crystal  space group  system  theory  remark  result
bare TiN(100)  -  ordered monolayer of the alkyne C10H18 (R-C≡CH → RCC* + ½ H2, R = octyl), 3.74 molecules per nm², 1 per cell  optB88-vdW on rev-vdW-DF2 geometries  not checked against measurements; noisy by about 0.05 eV  bare-substrate work function 3.20 eV
single gas-phase pair of neutral Sn and Xe atoms  -  lowest state found, referenced to the free atoms  scalar-relativistic r²SCAN  not checked against measurements  interatomic potential at 1.4 Å 66.98 eV; interatomic potential at 1.5 Å 47.34 eV; interatomic potential at 1.6 Å 33.59 eV; interatomic potential at 1.8 Å 16.86 eV; interatomic potential at 2 Å 8.310 eV; interatomic potential at 2.2 Å 3.958 eV
In3AlAs4  P-43m  interstitial N, an ordered alloy, in the growth that favours it most, with chemical potentials relative to the elements of -2.13 eV for N  r²SCAN+rVV10 with HSE06 band edges  a lower state may be missing; not checked against measurements  formation energy in the +1 charge state with the Fermi level at the valence band maximum 4.30 eV; formation energy in the -1 charge state with the Fermi level at the valence band maximum 5.38 eV
OH-terminated amorphous SiO2 (4.1 OH nm⁻²)  -  band of the twist of CH2 bonded to C and N (mixed with the rock of CH3 bonded to C; 3 modes per cell) at the reacting site after the step O-H* + Hf(NEtMe)4 → O-Hf(NEtMe)3* + HNEtMe, cell covering 1.5 square nanometres  rev-vdW-DF2  not checked against measurements; one small patch, and a learned potential made the glass; the product may have lower forms  infrared intensity per cell for polarization perpendicular to the surface 12 km/mol
the reaction CH2OH* → HCHO* + H* on Ir(211)  -  -  harmonic transition-state theory on RPBE//rev-vdW-DF2  -  log10 of the rate constant of the forward reaction in s⁻¹ at 200 °C 7.1; log10 of the rate constant of the forward reaction in s⁻¹ at 300 °C 8.0; log10 of the rate constant of the forward reaction in s⁻¹ at 400 °C 8.7; log10 of the reverse rate coefficient in s⁻¹ per surface site at 300 °C, for unit coverages of the reacting species 2.5
CoSi2  Fm-3m  Mo on Si's site  r2SCAN  -  Bader charge on Mo 0.80 e; atomic magnetic moment of molybdenum 0.0 μ_B; defect relaxation volume 5.9 Å3; closest Mo-Co contact 2.32 Å; closest Mo-Si contact 2.69 Å
the gas-phase dissociative ionization e⁻ + TiHCl2 → TiHCl⁺ + Cl + 2 e⁻  -  -  PBE0-D3(BJ)//ωB97X-D3(BJ)  not checked against measurements  0 K thermochemical threshold energy 12.41 eV
rutile TiO2 codoped with 1 Sc_Ti and 1 Ta_Ti per 16 f.u.  -  lowest arrangement found, stress-free, space group Fmm2, the ideal rutile cell's axes a ≤ b  PBEsol on r²SCAN+rVV10 geometries  not checked against measurements; its symmetry isn't settled  average a-axis dynamical effective charge of scandium 4.44 e; ⟨Z*bb⟩ of Sc 4.44 e; mean Born effective charge Z*cc of Sc 5.18 e; average a-axis dynamical effective charge of oxygen -3.08 e; ⟨Z*bb⟩ of O -3.08 e; mean Born effective charge Z*cc of O -3.70 e
loss of one H atom from adsorbed COOH to the Mo(321) surface, leaving CO2* and H*  -  -  harmonic transition-state theory on rev-vdW-DF2  this method missed its lab check on barriers  log10 of the rate constant of the forward reaction in s⁻¹ at 200 °C 8.4; log10 of the rate constant of the forward reaction in s⁻¹ at 300 °C 9.1; log10 of the rate constant of the forward reaction in s⁻¹ at 400 °C 9.6; log10 of the reverse rate coefficient in s⁻¹ per surface site at 300 °C, for unit coverages of the reacting species -2.5
gaseous Re(O)H  -  name: hydridooxorhenium  CCSD(T)//ωB97X-D3(BJ)  not checked against measurements  E(neutral) − E(anion) at the anion's equilibrium geometry 1.66 eV
HfZrO4  Pc, monoclinic  Ti_Hf center, polar orthorhombic phase, Hf and Zr in alternate (001) planes, charge -2, spin 1, about C1 symmetry, nucleus: O with 1 Zr at 2.03 Å, 1 Hf at 2.06 Å and 1 Ti at 2.15 Å, 2.15 Å from the atom with the most spin  DD-PBE0 on HSE06 geometries  -  isotropic hyperfine interaction with the oxygen-17 nucleus 3.44 MHz; ¹⁷O dipolar hyperfine coupling T (A∥ = a_iso + 2T) 0.26 MHz; oxygen-17 quadrupole coupling constant (QCC) 1.10 MHz; spin-up minus spin-down electron count in the atom's Voronoi cell 0.031 electrons
wz-GaN:Mg,Hf with 4.17% Mg and 4.17% Hf as percentages of all cation sites  -  unstressed, one Ga44Mg2Hf2N48 SQS, uniform polarity inversion across the flat-layer hexagonal state  LDA  the same calculation in r2SCAN+rVV10 missed its lab check; real films switch at far lower fields  intrinsic switching field from the maximum slope of the energy path, forward 36.4 MV/cm; intrinsic coercive field for backward switching, from the steepest slope of the energy path 35.4 MV/cm
adsorbed SiH3Cl on silicon-terminated MoSi2(10-11) (hexagonal polymorph)  -  -  optB88-vdW//rev-vdW-DF2  the same calculation in rev-vdW-DF2 missed its lab check  adsorption energy ΔE_ads (exothermic negative) -0.41 eV; formation energy w.r.t. SiH4(g) + HCl(g) + H2(g) -1.20 eV
SiF2/Ru(0001), clean surface  -  adsorbed as the whole molecule, 0.99 per square nanometre  rev-vdW-DF2  the same calculation in r2SCAN+rVV10 missed its lab check  adsorbate binding energy Eb (more negative = stronger binding) -2.76 eV
Al3Ni  Pnma  jump of one host Al atom into a neighboring Al vacancy, 2.83 Å jump with fractional vector 0, -0.39, 0, from the 8d Al site to an equivalent one  RPBE + a wind-force scattering model  the same calculation in r2SCAN missed its lab check; its sign is often wrong in transition metals  electromigration wind-force coefficient K, Z*_wind × ρ, with j parallel to the jump vector (negative = force in the direction of electron flow) -35 μΩ·cm
gaseous SiMe3(iBu)⁺  -  doublet, cation of: isobutyltrimethylsilane  ωB97X-D3(BJ)  -  Si Hirshfeld charge 0.50 e; Hirshfeld fragment charge per coordinated methyl group 0.02 e; Hirshfeld charge on the isobutyl ligand 0.42 e; Hirshfeld spin population ρ_spin(Si) 0.18; Hirshfeld spin density on each methyl ligand 0.04; Hirshfeld spin population on the isobutyl ligand 0.70
wurtzite-structure AlN with 33.3% of its cation sites occupied by La  -  (0001) film, εxx = εyy = +3%, single SQS cell (Al32La16N48), single ferroelectric domain  r²SCAN+rVV10  not checked against measurements  piezoelectric tensor element e33 1.41 C/m²; piezoelectric tensor element e31 -0.63 C/m²; piezoelectric tensor element e15 -0.63 C/m²; thin-film piezoelectric stress constant e31,f (clamped) -1.25 C/m²
Pt  Fm-3m, cubic  freestanding (110) thin film (t = 3.05 nm), 22-atomic-layer-thick film  RPBE on rescaled PBEsol geometries  this method missed its lab check on elements' work functions  electron work function 5.15 eV
cubic GaAs  -  H_i-Si_Ga, in the q = 0 charge state  r2SCAN  -  mean Bader charge per atom for 3 As atoms lying 2.5 Å from the defect center -0.76 e; mean Bader charge per atom for 3 Ga atoms lying 3.0 Å from the defect center 0.68 e; mean Bader charge per atom for 4 As atoms lying 3.6 Å from the defect center -0.66 e; mean Bader charge per atom for 5 Ga atoms lying 4.3 Å from the defect center 0.67 e
β-Ga2O3  C2/m  vacancy of Ga next to a vacancy of O, charge 0, spin 1/2, on the Ga site with 4 O at a mean 1.84 Å and the O site with 3 Ga at a mean 1.91 Å, about Cs symmetry  HSE06  -  net spin magnetization summed over all Ga sites -0.01 electrons; net spin magnetization summed over all O sites 1.01 electrons
gas-phase reaction CH3C(CH2)NC(CH3)NC(CH3)CH3 → CH3C(CH2)NCCH3 + CH3C(CH3)N  -  -  rev-vdW-DF2//PBE0-D3(BJ)  not checked against measurements  reaction enthalpy ΔrH at T = 298 K 323.7 kJ/mol
gas-phase ion-pair formation e⁻ + GeF4(SMe2) → GeF4⁻ + Me2S⁺ + e⁻  -  -  ωB97M-V//ωB97X-D3(BJ)  not checked against measurements  0 K thermochemical threshold energy 7.54 eV
cubic BAs  -  P_i center, net charge -1 per defect, number density 1 x 10^20/cm^3, scattering by free charge carriers excluded  r²SCAN + T-matrix and Boltzmann transport  this method missed its lab check on dopants that give free carriers  phonon thermal conductivity kph at 300 K for a Casimir length of 20 nm 16.4 W m-1 K-1; phonon thermal conductivity kph at 300 K for a Casimir length of 100 nm 37.5 W m-1 K-1; phonon thermal conductivity kph at 300 K for a Casimir length of 1000 nm 66.9 W m-1 K-1
HfO2:Gd (Pca2₁, 6.25% cation-site substitution, 1.56% of O sites vacant for charge balance)  -  unstressed, one Hf30Gd2O63 SQS, uniform polarization inversion, SA-type oxygen displacement across the cation planes, Pbcm structure on the path  r²SCAN+rVV10  this method missed its lab check; real films switch at far lower fields  intrinsic switching field from the maximum slope of the energy path, forward 18.3 MV/cm; intrinsic coercive field for backward switching, from the steepest slope of the energy path 17.9 MV/cm
gas-phase reaction MoF → Mo + F  -  -  a collision-limit estimate on ωB97M-V//PBE0-D3(BJ)  not checked against measurements  log10 of an upper bound on the high-pressure rate constant in s⁻¹ at 200 °C -37.3; log10 of an upper bound on the high-pressure rate constant in s⁻¹ at 300 °C -28.2; log10 of an upper bound on the high-pressure rate constant in s⁻¹ at 400 °C -21.8
the aqueous cleavage of the Si-Si bond of Si(OH)3-SiH2BH3⁻ (a cluster model of boron-doped silicon) by F⁻  -  3 further explicit waters, etchant at 1 mol/L, associative path  ωB97M-V/SMD//B3LYP-D4  this method missed its lab check; continuum solvation is poor at so high a charge  gas-phase electronic contribution to ΔG‡ at 25 °C 210.1 kJ/mol; continuum solvation component of the Gibbs free energy barrier at 25 °C -170.6 kJ/mol; zero-point energy contribution to the Gibbs free energy of activation at 25 °C 12.6 kJ/mol; thermal enthalpy contribution to ΔG‡ at 25 °C -5.9 kJ/mol; entropy term (-TΔS) of the free energy barrier at 25 °C 68.0 kJ/mol
aqueous [Fe(HS)(H2O)5]²⁺  -  octahedral, sextet; ligand, in any protonation state: sulfide  ωB97M-V/SMD//B3LYP-D4 with no outer waters  -  HOMO energy level (E_HOMO) -9.745 eV; E(LUMO) (may correspond to a diffuse state) -2.314 eV; Gibbs energy of solvation in a continuum solvent -928.5 kJ/mol; dipole moment about the center of mass 13.79 D
SiH2Cl2 + Si2H6 → SiH3SiHCl2 + SiH4 (silylation, gas phase)  -  -  PBE0-D3(BJ)//ωB97X-D3(BJ)  not checked against measurements  enthalpy of activation at 298 K (singlet pathway, from separated reactants) 222.9 kJ/mol
an isolated pair of neutral In and Xe atoms  -  lowest electronic state found, relative to the separate atoms  scalar-relativistic LDA  not checked against measurements  interatomic potential at 0.8 Å 747.7 eV; interatomic potential at 0.9 Å 476.3 eV; interatomic potential at 1 Å 303.5 eV; interatomic potential at 1.1 Å 196.2 eV; interatomic potential at 1.2 Å 129.7 eV; interatomic potential at 1.3 Å 87.74 eV
single Al atom on free-standing monolayer 1H-WS2 with a V_WS3 vacancy complex (one W and three neighbouring S, cut from the upper face)  -  TS for passing through the sheet  r²SCAN+rVV10  -  deformation energy, E_def, of the 2D sheet 0.55 eV
hydroxylated α-Al2O3(0001), with 15.3 bridging OH per nm²  -  band of the Al-O stretch of OH bonded to two Al (mixed with the bend of OH bonded to two Al; motion of the slab's own bonds; the higher in wavenumber of 2 such; one mode per cell) at the reacting site after the step O-H* + MoOCl4 → O-MoOCl3* + HCl, 1.4 nm² cell  r²SCAN+rVV10  the product may have lower forms  mean length of the bonds involved in the stretch 1.779 Å; Cartesian interatomic force constant along the bond 13.7 eV/Å²
amorphous Ta2O5 surface at a coverage of 4.7 OH per nm²  -  surface O atom (bonded to H and Ta, and to Al of the adsorbate; 2.2 Å below the adsorbate-free surface's top heavy atom) beside the adsorbed product of the step O-H* + AlMe3 → O-AlMe2* + CH4, areal coverage of 0.79 per square nanometer  r²SCAN on r²SCAN+rVV10 geometries  one small patch, and a learned potential made the glass; the surface is metastable, as it has a lower form; the product may have lower forms  ground-state Bader charge of O -1.41 e; Bader charge on O in the core-hole state, including the charge of the hole -0.85 e